Computed values

PBEsol on HSE06 geometries gives a Hg_{Hf} center in monoclinic hafnium oxide (space group P2₁/c, monoclinic) (charge -3, spin 1/2, about C1 symmetry, nucleus: O with 3 Hf at 2.09 to 2.14 Å, 2.59 Å from the atom with the most spin) (remark: this charge is never the stable one) an isotropic ¹⁷O hyperfine constant A_iso of -38.2 MHz, an anisotropic part b of the ¹⁷O hyperfine interaction (A∥ = a_iso + 2b) of -5.16 MHz, a ¹⁷O NQCC of 1.38 MHz and an integrated spin magnetization in the atom's Voronoi volume of 0.048 electrons. PBEsol on HSE06 geometries predicts that the V_{O}–Si_{Al} pair in theta-alumina (charge 0, spin 1/2, on the Al site with 4 O at a mean 1.77 Å and the O site with 3 Al at a mean 1.79 Å, about C1 symmetry, nucleus: O with 1 Si at 1.75 Å and 3 Al at 1.94 to 2.10 Å, 4.46 Å from the atom with the most spin) has an isotropic ¹⁷O hyperfine constant A_iso of -45.9 MHz, an anisotropic part b of the ¹⁷O hyperfine interaction (A∥ = a_iso + 2b) of -5.09 MHz, a ¹⁷O NQCC of -2.62 MHz and an integrated spin magnetization in the atom's Voronoi volume of 0.036 electrons.